Simulation summary

PET-OMat-S (machine-learned potential) run on AlBiSe (Pnma) finished: ΔHf = -0.42 eV atom⁻¹
SevenNet-0 (machine-learned potential) run on Cu2ZnZrSe4 (I-42m) finished: ΔHf = -0.62 eV atom⁻¹
PBEsol run on trigonal CaVAsO6 (P312, trigonal) finished: ΔHf = -2.16 eV atom⁻¹
PET-OMat-S+D3(BJ) (machine-learned potential) run on monoclinic ZnN6 (P2_1/c, monoclinic) finished: ΔHf = 0.25 eV atom⁻¹; vs measured: ZnN6 (phase not stated): formation enthalpy = 0.322 eV/atom (298.15 K)